First-principles data

With DFT-HSE06, we obtain for Au2 Co1 Ir1 Sr8 (I4/mmm) a calculated band gap of 0.00 eV.

Calculations on Ga3AlP2As2 (Cmm2) with DFT-HSE06 yield a calculated band gap of 1.93 eV.

Calculations on cotunnite HfO2 (Pnma) (+1.2% biaxial strain in the (001) plane) with RS-DDH yield a calculated band gap of 5.19 eV. In experiments on unstrained HfO2 (phase not stated), the band gap is 5.65 eV (300 K).

With DFT-HSE06, we obtain for Al3P2As (I-4m2) (+1.5% biaxial strain in the (001) plane) a calculated band gap of 2.07 eV.